WCoIr (space group Imma, No. 74) by PET-OMat-S (machine-learned potential) (remark: doubtful: the cell and its end members may not have kept one structure) -> ΔH_mix relative to WCo2 (Fd-3m) and WIr2 (Fd-3m) -112.0 meV/atom